Compound  Space group  Case  Functional  Remark  Result
TiAl4GeO10  Amm2  -  HSE06  -  computed maximum gap around the Fermi energy 4.977 eV; computed occupied-unoccupied gap 4.977 eV
NiTaSi  R-3m  (10-11) face, 13.2-Å-thick slab  MS-PBEl  -  work function Φ 4.61 eV
ordered Cd0.4Hg0.4Zn0.2S  Cm  -  HSE06  -  mean atomic volume 24.5 Å³/atom
IrRh2In4  -  (10-11) film, about 8 Å thick (on the ordered crystal's own axes), with Pb for the outermost In  PBEsol  -  work function Φ 4.26 eV
ordered In0.5Ga0.25Al0.25Te  C2  (100) face, 7.0-Å-thick slab  HISS  doubtful: it includes the strain energy of another functional's geometry  specific surface energy 0.27 J/m^2
FrK2As  Fm-3m  (110) surface, 11.7 Å film  r²SCAN  -  avg. NN distance rNN 3.455 Å; geometric slab thickness excluding atomic radii 10.08 Å; minimum atomic pair distance r_min 3.275 Å
SrCO3  Ama2  (110) face, 5.4-Å-thick slab  r²SCAN+D4  -  IP 5.97 eV
NiIrO4  P2/c  (001) face, 5.0-Å-thick slab  LDA  doubtful: it includes the strain energy of another functional's geometry  specific surface energy 1.68 J/m^2